Simulation summary

[r2SCAN+rVV10] diamond-cubic Ge (space group No. 227): compression modulus = 76 GPa [experiment: bulk modulus 77.2 GPa (isothermal)]
[GGA-PBEsol] tetragonal Cl2 Li1 Na1 (space group No. 123): compression modulus = 31 GPa
[PET-OMat-S (machine-learned potential)] orthorhombic K2 Li1 P1 (space group No. 63): compression modulus = 18 GPa
[MACE-MPA-0 (machine-learned potential)] monoclinic Co3 Hf1 Ni1 Si4 Zr1 (space group No. 3): compression modulus = 181 GPa
[GGA-PBEsol] Zr4Co7Si6 (space group Im-3m): compression modulus = 196 GPa
[PET-MAD-S 1.6 (machine-learned potential)] ScInAlN3 (space group P3m1): compression modulus = 217 GPa
[MACE-MPA-0 (machine-learned potential)] BaSrZr2O6 (space group Fm-3m): compression modulus = 153 GPa
[PET-OMAD-S+D3(BJ) (machine-learned potential)] rhombohedral Br1 P1 Zn2 (space group No. 160): compression modulus = 44 GPa
[PBE+D3(BJ)] trigonal Ge1 S1 Se1 (space group No. 156): compression modulus = 41 GPa
[PET-OMAD-S (machine-learned potential)] MgZnSSe (space group P3m1): compression modulus = 57 GPa
[MACE-MPA-0 (machine-learned potential)] trigonal Sc1 Tl9 Y2 (space group No. 164): compression modulus = 49 GPa
[PET-MAD-S 1.6 (machine-learned potential)] monoclinic As4 Ba4 Cd1 Sn1 (space group No. 8): compression modulus = 34 GPa
[GGA-PBEsol] CoAgAl2 (space group P4/mmm): compression modulus = 137 GPa
[MACE-MPA-0 (machine-learned potential)] monoclinic As2 Ga1 In3 P1 Sb1 (space group No. 6): compression modulus = 53 GPa
[PET-OMat-S (machine-learned potential)] trigonal Al1 N2 W1 (space group No. 156): compression modulus = 235 GPa
[SevenNet-0 (machine-learned potential)] monoclinic Co1 Pd1 Si2 (space group No. 4): compression modulus = 181 GPa